Calculated properties

unsupported (001) nanosheet comprising 4 cationic layers of orthorhombic Pca21-ZrO2, polar axis c, 1×2 cell, with 1 × (O²⁻ added on the positive face and O²⁻ taken off on the negative face) per 53 Å² cell by r2SCAN+rVV10 (remark: not checked against measurements; it may have no barrier to the lower form; only metastable; the k-mesh can miss a band edge) → ionisation energy (polarization's positive face) 6.46 eV, ionisation energy (polarization's negative face) 7.32 eV, electron affinity (polarization's positive face) 3.22 eV, electron affinity (polarization's negative face) 4.09 eV, calculated band gap (counting any surface states) 3.24 eV
the reaction CO* → C* + O* on Mo(111) by optB88-vdW//rev-vdW-DF2 (remark: the same calculation in rev-vdW-DF2 missed its lab check) → activation barrier from the adsorbed reactant 0.64 eV, energy of the transition state relative to the gas-phase reactant -1.27 eV
α-cristobalite SiO2(101) with 4.9 single silanols per nm², reaction O-AlMe2* + O → O-AlMe(CH2)* + OH (hydrogen abstraction by a radical; following O-H* + AlMe3 → O-AlMe2* + CH4; the grafted Al is bonded to one O and one OH of the surface), 1.63 nm² cell by rev-vdW-DF2//r2SCAN+rVV10 (remark: not checked against measurements) → adsorption energy before reaction (negative if bound) -0.70 eV, reaction energy (from the separated reactants to the separated products) -0.27 eV
HfSiO4 (amorphous), reaction Si-O + H2 → Si-H + H-O of one molecule with one Si-O bond, at one 1.62 Å bond picked for a low transition state, with the attacked Si bonded to 4 O, and the leaving O to 1 Si and 2 Hf at angles of 98° and 155° to the bond by r2SCAN+rVV10 (remark: not checked against measurements; a learned potential made the glass; the search is unsure in glasses with a metal) → energy of the molecule beside the bond before it reacts (relative to the free gas and the empty glass) 0.18 eV
cubic In2O3, sulfur incorporated on the oxygen sublattice, net spin 0 μB at charge +2 and 1 μB at charge +1 by hybrid DFT (HSE06) (remark: one charge is never the lowest (negative U); the host also self-traps holes; from an extrapolated curve; such barriers missed their lab check, and real ones can be far lower) → Marcus capture barrier (hole capture at charge +1) 0.00 eV
Ru(CH3CH)(a) → Ru(a) + CH3CH(a) on the (0001) face of ruthenium by rev-vdW-DF2 (remark: this method puts whole depositions too far uphill) → reaction energy (each species adsorbed separately) -0.19 eV
the reaction cyclo[CCH2CH2CCHCH2CH2CH]* → cyclo[CCCH2CH2CCHCH2CH2]* + H* on Ir(211) by harmonic transition-state theory on RPBE//rev-vdW-DF2 → log10 of the forward rate constant in s⁻¹ (200 °C) 13.0, log10 of the forward rate constant in s⁻¹ (300 °C) 13.1, log10 of the forward rate constant in s⁻¹ (400 °C) 13.1, log10 of the backward rate constant in s⁻¹ (300 °C, per site at unit coverages) 4.5
amorphous In-Ga-Zn oxide (In:Ga:Zn = 2:2:1), Zn atom (neighbours O at 1.88, 1.94, 2.01 and 2.03 Å; nearest metal In at 2.92 Å; 2.66 Å from the defect) at interstitial H (charge +1; as a hydroxyl; nearest metals Ga at 2.3 Å, Ga at 2.4 Å, Ga at 2.6 Å, Zn at 2.7 Å and In at 2.7 Å) by HSE06 ΔSCF on r2SCAN geometries (remark: not checked against measurements; a learned potential made the glass; without the cell's charged background, about 0.2 eV higher per unit of positive charge) → core-level Zn 2p binding-energy shift (relative to its element's mean in the defect-free film) -0.24 eV
baddeleyite-type HfO2, carbon interstitial by r2SCAN with HSE06 band edges (remark: a further charge may be stable; a lower state may be missing) → highest stable charge 4 e, lowest stable charge 0.00 e
amorphous 1:1:4 indium-gallium-zinc oxide, O atom (bonded to 4 Zn; 3.66 Å from the defect) at an O vacancy (charge +2; the missing O was bonded to 1 Ga and 3 Zn; nearest metals Zn at 2.2 Å, Zn at 2.4 Å, Ga at 2.4 Å, Zn at 2.6 Å and Ga at 3.1 Å) by DFT (r2SCAN) (remark: not checked against measurements; a learned potential made the glass; without the cell's charged background, about 0.2 eV higher per unit of positive charge; with the core hole its sign may differ) → initial-state O 1s binding-energy shift (relative to its element's mean in the defect-free film) 0.19 eV, initial-state O 1s binding-energy shift (relative to the same atom without the defect) 0.06 eV
amorphous In-Ga-Zn oxide (In:Ga:Zn = 1:2:1), Ga atom (bonded to 4 O; 3.96 Å from the defect) at an O vacancy (charge 0; the missing O was bonded to 1 In, 1 Ga and 1 Zn; nearest metals Ga at 1.6 Å, Zn at 1.8 Å, In at 2.0 Å, Zn at 3.4 Å and Ga at 3.5 Å) by LAK on r2SCAN geometries (remark: such values missed their lab check; a learned potential made the glass) → quadrupole coupling C_Q of ⁷¹Ga -11.1 MHz
the gas-phase reaction InMe2(OiPr) → InMe2(OH) + propene by PBE0-D3(BJ) (remark: not checked against measurements) → reaction enthalpy at 298 K 66.9 kJ/mol, reaction entropy at 298 K and 1 bar 174 J/(mol K)
hexagonal BN, nitrogen-site vacancy, at the measured lattice, charge +1, atom: N with 3 B at 1.41 to 1.48 Å, 2.5 Å from the defect by HSE06 ΔSCF on r2SCAN geometries (remark: such values missed their lab check) → core-level N 1s binding-energy shift (relative to the perfect crystal) 1.29 eV
amorphous In-Zn-O with In:Zn = 1:1, O atom (bonded to 4 In; 3.99 Å from the defect) at interstitial H (charge +1; as a hydroxyl; nearest metals Zn at 2.2 Å, Zn at 2.3 Å, In at 2.4 Å, Zn at 2.8 Å and In at 2.9 Å) by DFT (r2SCAN) (remark: not checked against measurements; a learned potential made the glass; without the cell's charged background, about 0.2 eV higher per unit of positive charge; with the core hole its sign may differ) → initial-state O 1s binding-energy shift (relative to its element's mean in the defect-free film) 0.22 eV, initial-state O 1s binding-energy shift (relative to the same atom without the defect) 0.02 eV
rhombohedral GeTe, lithium interstitial by hybrid DFT (HSE06) → distance from the Li atom to its nearest neighbour, Te (charge +1) 2.68 Å
sphalerite-type GaN with Y occupying 16.7% of the cation sublattice, stress-free, one quasi-random Ga40Y8N48 cell by r2SCAN+rVV10 → volume per cation site 24.54 Å³
TiN [Fm-3m], free-standing [110] nanowire (d = 0.98 nm), 24 atoms per repeat, as Ti12N12 by RPBE on rescaled r2SCAN geometries (remark: not checked against measurements) → excess energy over the bulk crystal (0 K) 0.562 eV/atom, excess energy per nominal surface area (0 K) 2.29 J/m²
dissociative electron capture by gaseous MoF2Cl2 to give MoFCl2⁻ and atomic fluorine by B2GP-PLYP-D3(BJ)//ωB97X-D3(BJ) (remark: not checked against measurements) → thermochemical threshold energy at 0 K 2.54 eV
the reaction CH3C(C)NH* → CH3CNH* + C* on Rh(111) by RPBE//rev-vdW-DF2 (remark: not checked against measurements) → reaction energy (each species adsorbed separately) 0.20 eV
BaTiO3 perovskite with 1 Ca on Ti sites and 1 oxygen vacancy per 8 f.u., lowest arrangement found, stress-free, space group P1, pseudocubic axes a ≤ b ≤ c, single domain at 0 K and fixed strain by DFT-PBEsol (remark: the same calculation in r2SCAN+rVV10 missed its lab check; a lower form of the perovskite cell exists; functionals give different space groups; seems to include a switch that may be irreversible; the cell is polar, so this may be a frozen ferroelectric's response) → permittivity between fields of ±1 MV/cm (along a) 138, polarization induced by 1 MV/cm (along a, in the stiffer sense) 10.35 μC/cm², energy density stored at 1 MV/cm (along a, in the stiffer sense) 3.46 J/cm³, polarization induced by 1 MV/cm (along a, in the softer sense) 13.98 μC/cm², energy density stored at 1 MV/cm (along a, in the softer sense) 3.65 J/cm³
amorphous InGaZnO4 generated with a cooling rate of 3 K/ps, 16 non-hydroxyl O atoms (those within 4 Å of the defect) at interstitial H (charge +1; as a hydroxyl; nearest metals Ga at 2.3 Å, In at 2.5 Å, In at 2.8 Å, In at 3.1 Å and Zn at 3.2 Å) by DFT (r2SCAN) (remark: not checked against measurements; a learned potential made the glass; without the cell's charged background, about 0.2 eV higher per unit of positive charge) → mean initial-state O 1s binding-energy shift (relative to the same atoms without the defect) 0.09 eV
a-SiC:H with 42 at.% H (modeled as Si40C44H60), reaction Si-CH3 + HCl → Si-Cl + CH4 of one molecule with one Si-CH3 bond, at one 1.89 Å bond picked as typical, with the attacked Si bonded to 3 C and 1 Si, and the leaving C to 3 H and 1 Si at angles of 107°, 107° and 119° to the bond by rev-vdW-DF2 on r2SCAN+rVV10 geometries (remark: not checked against measurements; the glass is a bond-switching model) → energy of the molecule beside the bond before it reacts (relative to the free gas and the empty glass) -0.53 eV
freestanding (100)-oriented film of rocksalt MgO (Fm-3m, 8 cation layers thick), bare by PBEsol on r2SCAN+rVV10 geometries (remark: not checked against measurements) → surface energy (mean of both faces) 1.00 J/m2, energy relative to the bulk rock salt (Fm-3m) phase 136.8 meV per cation, magnitude of the difference between its faces' vacuum levels 0.00 eV
gas-phase reaction SiH3N(C(CH3)(NCH(CH3)2))(CH(CH3)2) → SiH3N(C(CH3)(NCH(CH3)2))(CHCH3) + CH3 by r2SCAN-D4//PBE0-D3(BJ) (remark: not checked against measurements) → reaction enthalpy at 298 K 273.7 kJ/mol
slab of Si(100)-(2×1) with each dimer atom capped by one H and HCl subsequently added at an areal density of 3.4 nm⁻², recoil ejection of Cl from the surface, kick along the outward normal to the Cl atom, which has 1 Cl-Si bond to the surface and is outermost, 1.18 nm² cell at 0 K, one trajectory after a recoil of 4.685 eV by r2SCAN molecular dynamics → greatest force pulling the Cl back 2.78 eV/Å, rise of the Cl at the greatest force 1.98 Å, angle of its flight from the normal (as the Cl3Si comes clear) 37 degrees, kinetic energy of its lateral motion (as the Cl3Si comes clear) 0.10 eV, kinetic energy of its rotation and vibration (as the Cl3Si comes clear) 0.58 eV, kinetic energy of the slab (as the Cl3Si comes clear) 0.35 eV
GaN [P63mc], Na interstitial at the (0001) I1 stacking fault, charge +1 by HSE06 on r2SCAN geometries (remark: not checked against measurements) → segregation energy (on the lowest site in the fault, negative if bound, from the side of the polar fault on which the guest's energy is lower) 0.934 eV, segregation energy (on the lowest site near the fault, negative if bound, from the side of the polar fault on which the guest's energy is lower) 0.002 eV
gaseous triethylindium (InEt3), In atom (bonded to 3 C), isolated molecule by r2SCAN on r2SCAN+rVV10 geometries → Bader charge of In (ground state) 1.14 e, Bader charge of In (with the core hole, counting its charge) 1.48 e
rutile SnO2 [P42/mnm], complex formed by a hydrogen interstitial and a tin-site vacancy, charge -2, spin 1/2, about C1 symmetry, nucleus: O with 3 Sn at 2.07 to 2.08 Å, 2.65 Å from the atom with the most spin by hybrid DFT (HSE06) → net p spin on the atom (in its PAW sphere) 0.053 electrons
w-AlN:B with B at 8.33% of cation sites, located in every other (0001) cation plane, stress-free, Al44B4N48 cell, single domain by DFT-PBEsol (remark: not checked against measurements) → piezoelectric constant e33 1.56 C/m², piezoelectric constant e31 -0.60 C/m², piezoelectric constant e15 -0.26 C/m², piezoelectric constant e31,f of a clamped film -1.08 C/m²
hydroxyl-terminated α-Al2O3(0001) at a bridging OH coverage of 15.3 nm⁻², Cl atom (bonded to Al; accepting 2 H bonds from O; one of 3 alike) of intact adsorbed AlCl3, coverage 0.73 per nm² by r2SCAN ΔSCF on r2SCAN+rVV10 geometries (remark: not checked against measurements) → core-level Cl 2p3/2 binding-energy shift (relative to Cl bonded to Al in gaseous AlCl3) -2.73 eV, initial-state part of the Cl 2p3/2 shift (relative to Cl bonded to Al in gaseous AlCl3) -1.74 eV, final-state (screening) part of the Cl 2p3/2 shift (relative to Cl bonded to Al in gaseous AlCl3) -0.99 eV
Ge–O bond cleavage in Ge(OH)3-OSiH3 (a cluster model of SiGe oxide) by H3PO4 in aqueous solution, 3 further explicit waters, etchant at 1 mol/L, associative path by ωB97M-V/SMD//B3LYP-D4 (remark: this method missed its lab check) → electronic energy of the product complex relative to the separated reactants -52.7 kJ/mol
RhSi [P213], free-standing [110] nanowire (d = 0.86 nm), 30 atoms per repeat, as Rh15Si15 by DFT (r2SCAN) (remark: magnetic here, unlike the bulk, perhaps spuriously; functionals differ widely on its moments; another spin state competes) → largest atomic magnetic moment 0.16 μB, lowest atomic magnetic moment (negative if opposed to the largest) 0.00 μB, net sum of the atomic magnetic moments (per 30-atom cell) 0.41 μB